Simulation summary

## a Σ5(310) grain boundary in Cu with S in hole 1 and O in hole 3
r²SCAN results
average segregation energy per defect: -1.31 eV
grain boundary formation energy: -1.11 J m⁻²
GB excess volume: 1.39 angstrom

## a (20-21) grain boundary in Ru with S in hole 1
LDA (CP2K, unrelaxed, minimal basis) results
RA: 0.4254 fΩ m²

## Ga for Si in plane 1 (site 1, with 3 Ti, 2 Ge and 1 Si as neighbours) at a contact of amorphous Ti0.62(Si,Ge)0.38 on Si0.5Ge0.5, sample 3
PET-MAD (a learned potential, unrelaxed) results
dopant segregation energy referenced to the bulk: 0.12 eV

## In for Si in the film (site 10, with 4 Ti and 3 Si as neighbours) at a contact of amorphous Ti0.50Si0.50 on Si, wide sample 10
r²SCAN (VASP, relaxed) results
dopant segregation energy referenced to the bulk: -1.66 eV
electron Schottky barrier shift Δφ_Bn: -0.0197 eV
ΔV on dopant incorporation: 10.4 Å³

## oxygen on Sc(0001) at +0.7% strain
the mean of r²SCAN and BEEF-vdW results
energy of adsorption of oxygen at 1/4 ML surface coverage: -6.53 eV
oxygen adsorption energy for the coverage step from 1/4 to 1/2 ML: -6.48 eV
incremental adsorption energy of O from 1/2 to 1 ML coverage: -6.43 eV
Φ(1/4 ML) − Φ(clean): 0.05 eV
surface-normal vibrational wavenumber of O at 1/4 ML: 282 cm^-1
ΔE_swap of the top two layers with O adsorbed: 0.00 eV/atom

## (11-24) grain boundary in ruthenium containing a monovacancy at its compressed site
LDA (SIESTA, unrelaxed, minimal basis) results
RA: 0.5549 fΩ m²

## copper Σ5(310) boundary with an interstitial sulfur impurity at site #1
PET-MAD (a learned potential, grain ang: 18, relaxed ang: 13) results
average segregation energy per defect: -0.664 eV
grain boundary formation energy: 0.42 J m⁻²
GB excess volume: 1.07 angstrom

## oxygen diffusion via O–Si⁴⁺–O around site 140 of amorphous SiO2 model A (Si–O–Si bond angles of 174° and 145°)
PET-MAD (a learned potential) results
reaction energy of the hop: 0.292 eV
E_m: 1.76 eV